DFT results

formula, symmetry, system, method, remark, result
bare C54-TiSi2(001), -, "Sn atom (bonded to 2 N, and to 2 Si of the surface) of intact adsorbed Sn(NMe2)4, coverage 0.64 per nm²", r2SCAN on r2SCAN+rVV10 geometries, "the thin slab distorts; the surface is metastable, as it has a lower form; partly dissociated, with a bond stretched by over 18%; at best metastable, as a reacted form is lower", "Bader charge of Sn (ground state) 1.57 e; Bader charge of Sn (with the core hole, counting its charge) 1.50 e; adsorbate's gain of Bader electrons with the core hole (which overstates the charge transfer) 0.98"
clean Ge(100)-p(2×2) with buckled dimers, -, "Sn atom (bonded to 4 N) of intact adsorbed Sn(NMe2)4, coverage 0.78 per nm²", r2SCAN on r2SCAN+rVV10 geometries, "at best metastable, as a reacted form is lower", Bader charge of Sn (ground state) 1.87 e
IrSi, Pnma, tin atom occupying a silicon lattice site, r2SCAN, -, Bader charge of Sn 0.93 e; magnetic moment of Sn 0 μB; relaxation volume 8.7 Å³; shortest Sn-Ir distance 2.60 Å; shortest Sn-Si distance 2.81 Å
monoclinic HfO2, -, "complex of a tin atom occupying a hafnium lattice site and an yttrium atom occupying a hafnium lattice site, charge -1, atom: Sn with 7 O at 1.99 to 2.56 Å, part of the defect", r2SCAN, -, Bader charge of Sn (ground state) 2.55 e
PtAl2, Fm-3m, tin atom occupying an aluminum lattice site, r2SCAN, -, Bader charge of Sn 0.55 e; magnetic moment of Sn 0 μB; relaxation volume 7.5 Å³; shortest Sn-Pt distance 2.65 Å; shortest Sn-Al distance 2.99 Å
α-cristobalite SiO2(101) surface with 4.9 single silanol groups per nm², -, "Sn atom (in C8H21N2Sn; bonded to 2 N and C, and to O of the surface) of the adsorbed product of the step O-H* + Sn(tBu)(NMe2)3 → O-Sn(tBu)(NMe2)2* + HNMe2, coverage 0.61 per nm²", r2SCAN on r2SCAN+rVV10 geometries, the product may have lower forms, "Bader charge of Sn (ground state) 1.93 e; Bader charge of Sn (with the core hole, counting its charge) 2.12 e; adsorbate's gain of Bader electrons with the core hole (which overstates the charge transfer) 0.17"
Re, P63/mmc, "tin diffusion via vacancies, on Re's site, paired with a vacancy of Re", r2SCAN, -, Bader charge of Sn (in the lowest state) 0.29 e; magnetic moment of Sn (in the lowest state) 0 μB; relaxation volume (in the lowest state) 0.0 Å³; shortest Sn-Re distance (in the lowest state) 2.76 Å